Simulation summary

Crystal & Space group & Case & Functional & Remark & Result \\
\hline
GeSn(100) & #69 & 5.5 Å thick layer & DFT-PBE & doubtful & density of states N(E) averaged over approximately E$_{F}$ ± 0.2 eV 0.446 states/eV per atom \\
N$_{2}$TaTi(10$\bar{1}$0) & #164 & 5.1 Å thick layer & DFT-PBE & - & density of states N(E) averaged over approximately E$_{F}$ ± 0.2 eV 0.689 states/eV per atom \\
rock-salt HfN(001) & - & 4.5 Å thick layer & WC & - & density of states N(E) averaged over approximately E$_{F}$ ± 0.2 eV 0.472 states/eV per atom \\
AsCeS & #129 & - & DFT-PBE & - & density of states N(E) averaged over approximately E$_{F}$ ± 0.2 eV 1.860 states/eV per atom; spin polarization near the Fermi level 82.78 %; largest local magnetic moment (spin contribution) 0.587 μ_B \\
Mg$_{2}$Sr Laves phase(10$\bar{1}$0) & - & 16.7 Å thick layer & DFT-PBEsol & - & density of states N(E) averaged over approximately E$_{F}$ ± 0.2 eV 0.837 states/eV per atom \\
BeCoGeNi & #216 & - & DFT-PBE & - & density of states N(E) averaged over approximately E$_{F}$ ± 0.2 eV 0.584 states/eV per atom; average electron speed at the Fermi level 3.968 10⁵ m/s; spin polarization near the Fermi level -20.27 %; largest local magnetic moment (spin contribution) 0.586 μ_B \\
IrCo & R-3m & (11-20) surface, 5.2 Å film & DFT (LDA) & - & density of states N(E) averaged over approximately E$_{F}$ ± 0.2 eV 1.493 states/eV per atom; spin polarization near the Fermi level -23.52 %; largest local magnetic moment (spin contribution) 1.478 μ_B \\
PdNiGeSi & Pmn21 & - & DFT-r2SCAN & - & density of states N(E) averaged over approximately E$_{F}$ ± 0.2 eV 0.292 states/eV per atom \\
TiSi & - & (001) film, about 10 Å thick & DFT-PBE & - & density of states N(E) averaged over approximately E$_{F}$ ± 0.2 eV 0.821 states/eV per atom \\
Al$_{2}$AuCu(001) & #11 & 12.6 Å thick layer & DFT-PBEsol & doubtful & density of states N(E) averaged over approximately E$_{F}$ ± 0.2 eV 0.312 states/eV per atom \\
FeTi2S4 & C2/m & - & DFT-PBEsol & - & density of states N(E) averaged over approximately E$_{F}$ ± 0.2 eV 0.550 states/eV per atom \\
rock-salt ZrN & Fm-3m & (110) surface, 9.6 Å film & DFT-PBEsol & - & density of states N(E) averaged over approximately E$_{F}$ ± 0.2 eV 0.345 states/eV per atom \\
N$_{2}$WZr & #187 & - & DFT-PBE & - & density of states N(E) averaged over approximately E$_{F}$ ± 0.2 eV 0.395 states/eV per atom; average electron speed at the Fermi level 6.113 10⁵ m/s \\
C$_{3}$HfTa$_{2}$(10$\bar{1}$0) & #164 & 11.1 Å thick layer & DFT-PBE & - & density of states N(E) averaged over approximately E$_{F}$ ± 0.2 eV 0.294 states/eV per atom \\
HfN$_{2}$W(11$\bar{2}$0) & #187 & 8.9 Å thick layer & DFT-PBE & - & density of states N(E) averaged over approximately E$_{F}$ ± 0.2 eV 0.525 states/eV per atom \\
AlCo & - & thin film exposing the (100) face, ~8 Å thick, indexed on the ordered crystal's axes, outermost Al replaced by Si & DFT-PBE & - & density of states N(E) averaged over approximately E$_{F}$ ± 0.2 eV 0.870 states/eV per atom; spin polarization near the Fermi level -20.70 %; largest local magnetic moment (spin contribution) 1.196 μ_B \\